Calculated properties

Compound	Symmetry	System	Theory	Remark	Result
RuIr2Co2	-	(0001) film, about 10 Å thick (on the ordered crystal's own axes), with Cu for the outermost Ir	BEEF-vdW	-	work function 4.71 eV
Sc6Ge2PTe3	C2/m	(010) surface, 11.8 Å film	DFT-r2SCAN	-	surface energy 1.26 J/m²
Ca3Mg2Al7	C2/m, monoclinic	(100) slab, 9.2 Å film	DFT-PBEsol	-	surface energy 0.93 J/m²
Zr5Te6	P-3m1, trigonal	Zr-site Sc (site 4 of 4), 1 in 15	SG4	-	density of states within about 0.4 eV of the Fermi level 0.623 states/eV per atom
SrMg2CrN4	Pmn21, orthorhombic	-	MGGAC	-	theoretical widest gap near the Fermi level 2.007 eV; theoretical gap between filled and empty levels 2.007 eV
V3W3Ge2	R32	(10-10) surface, 3.9 Å film	DFT-r2SCAN	-	density of states within about 0.2 eV of the Fermi level 0.911 states/eV per atom
Sn3Ge3Si10	Cm, monoclinic	neutral Sn vacancy (next to 1 Ge and 3 Si), 32-atom cell	DFT-HSE06	-	theoretical gap between filled and empty levels 0.000 eV
W3VS7Te	P3m1, trigonal	W-site Sb (site 1 of 3), 1 in 12	rVV10	-	substitution energy 4.94 eV
Rh4InSe8	F-43m, cubic	(001) slab, 5.3 Å film	DFT-HSE06	doubtful: it includes the strain energy of another functional's geometry	surface energy 0.53 J/m²
In2TeS	-	Se substituting for S in a sheet, 1 in 9	r2SCAN+rVV10	doubtful	ionization energy 5.88 eV
Sc4Rh2CoPd	R-3m, rhombohedral	neutral antisite Co on the Pd sublattice, 32-atom cell	HISS	doubtful: the cells may be in different spin or electronic states, so their differences needn't come from the stated change	density of states within about 0.4 eV of the Fermi level 0.286 states/eV per atom; net spin moment of the cell 3.731 μB
GaAl2As3	Pmn21, orthorhombic	(010) slab, 12.1 Å film	DFT-PBEsol	-	electron affinity 4.30 eV
Cu2PS4	I-42m	Sb substituting for P, 1 in 8	DFT-PBEsol	-	substitution energy 1.09 eV
Ga2TeS4	C2/m, monoclinic	-	HSE06+D3(BJ)	doubtful: it includes the strain energy of another functional's geometry	energy of mixing from Ga2Te5 and Ga2S5 in the C2/m structure -152.0 meV/atom
W2S3Se	Cm, monoclinic	2D slab, 2 layers	r2SCAN+rVV10	doubtful	ionization energy 5.78 eV
NbWMo2C2	P21, monoclinic	neutral Mo vacancy (site 1 of 2), 24-atom cell, from the pure elements	SOGGA	doubtful: it includes the strain energy of another functional's geometry	formation energy 3.77 eV